Simulation summary

Formula & System & Theory & Remark & Result \\
\hline
amorphous SiO$_{2}$ surface at a coverage of 4.1 OH per nm² & C atom (in a molecule with no bond to the surface; bonded to 3 H and N; one of 8 alike) of intact adsorbed Mo(NMe2)4, surface concentration Γ = 0.69 nm⁻² & r2SCAN ΔSCF on r2SCAN+rVV10 geometries & its lab check passed, but had no case like this; one small patch, and a learned potential made the glass; the surface is metastable, as it has a lower form; at best metastable, as a reacted form is lower & C 1s binding energy (referenced to the vacuum level of the adsorbate-free surface, calibrated to one measured line) 290.87 eV \\
clean Ru(0001) & C atom (in C12H10Mo; bonded to H and 2 C, and to Ru of the surface) of reacted Mo(C6H6)2 (split into C12H10Mo (on Ru) and 2 × H (on Ru)), surface concentration Γ = 0.99 nm⁻² & PBEsol ΔSCF on r2SCAN+rVV10 geometries & its lab check passed, but had no case like this; other products may be lower & C 1s core-level binding energy relative to E$_{F}$ (calibrated against one experimental peak) 284.45 eV \\
fluorinated monoclinic HfO$_{2}$($\bar{1}$11) surface (18.3 F/nm²) & C atom (bonded to 3 H and O) of intact adsorbed MeOH, surface concentration Γ = 0.76 nm⁻² & HSE06 ΔSCF on r2SCAN+rVV10 geometries & its lab check passed, but had no case like this; the surface is metastable, as it has a lower form; a bond of the surface opens & C 1s binding energy (referenced to the vacuum level of the adsorbate-free surface, calibrated to one measured line) 293.05 eV \\